## Sr2AgAu4Sb3 (P-4m2), on the lattice of Ba2AgAu4Sb3
HSE06 results
density of states within about 0.2 eV of the Fermi level: 0.221 states/eV per atom

## Hf6CNO (P312, No. 149), [1-100] axis strained uniaxially by -1.5%
LDA results
density of states within about 0.2 eV of the Fermi level: 0.674 states/eV per atom

## Ru2RhAl3 (P4/mmm)
optB88-vdW results
density of states within about 0.2 eV of the Fermi level: 0.622 states/eV per atom

## W3NbC4 (Amm2)
HSE06 results
density of states within about 0.2 eV of the Fermi level: 0.309 states/eV per atom

## Ta5Cu (C2/m)
LDA results
density of states within about 0.2 eV of the Fermi level: 0.830 states/eV per atom

## LaPdZn2 (R3m, No. 160)
r²SCAN results
density of states within about 0.2 eV of the Fermi level: 0.644 states/eV per atom
mean Fermi velocity: 4.171 10⁵ m/s

## Zr4Zn3In (P4/mmm)
LDA results
density of states within about 0.2 eV of the Fermi level: 0.734 states/eV per atom

## TaC (P-62m)
optB86b-vdW results
density of states within about 0.2 eV of the Fermi level: 0.625 states/eV per atom

## ScNi4Zn (F-43m, No. 216)
N12 results
density of states within about 0.2 eV of the Fermi level: 0.627 states/eV per atom

## rock salt indium arsenide, under biaxial strain of +2% in the (001) plane
HISS results
density of states within about 0.2 eV of the Fermi level: 0.477 states/eV per atom
mean Fermi velocity: 8.703 10⁵ m/s
energy relative to the unstrained cell: 8.769 meV/atom
mean in-plane stress, positive in tension: 3.122 GPa

## CuNiSn4 (R-3m, No. 166)
optPBE-vdW results
density of states within about 0.2 eV of the Fermi level: 0.413 states/eV per atom

## AuMg2GaO4 (I-42m, No. 121), in the AgMg2GaO4 lattice
optPBE-vdW results
density of states within about 0.2 eV of the Fermi level: 0.141 states/eV per atom